Calculated properties

Formula & Case & Method & Remark & Result \\
\hline
vitreous Al2SiO5 & reaction Al-O + HBr → Al-Br + H-O of one molecule with one Al-O bond, at one 1.92 Å bond picked for a low transition state and for a low product, with the attacked Al bonded to 5 O, and the leaving O to 3 Al at angles of 124° and 127° to the bond & r²SCAN+rVV10 & a learned potential made the glass; other bonds change too & ZPE correction to the reaction energy (from the gas-phase molecule and pristine glass) 0.16 eV \\
Si0.5Ge0.5(100)-(2×1), with one F on each dimer atom & etch step (*Ge)(*Si)(*SiF)GeF + H(g) → (*Ge)(*SiF)GeHF + *Si• (H• breaking the Ge-Si back bond, from the Ge side), at a site with one Ge that starts bonded to F at 1.75, Si at 2.40, Si at 2.47 and Ge at 2.44 Å, whose 2.40 Å bond breaks, 1.22 nm² cell & r²SCAN+rVV10 & one random arrangement of the alloy & ΔZPE of reaction, from isolated reactants to product 0.19 eV \\
diamond(111), with one H on each top C atom & etch step (*C)3CH + OH(g) → (*C)3C• + H2O(g) (OH• taking H), 0.88 nm² cell & r²SCAN+rVV10 & - & zero-point vibrational energy correction to the overall reaction energy, separated reactants to separated products 0.01 eV \\
unpassivated TiN(111) terminated by Ti & etch step ClF3(g) → Cl (on 3 Ti) + 3 F (each on 3 Ti) (ClF3 breaking its Cl-F bond), 0.93 nm² cell & r²SCAN+rVV10 & its electronic state is in doubt; r2SCAN+rVV10's magnetism here may be an artefact & ΔZPE of reaction (separated reactants → product) 0.02 eV \\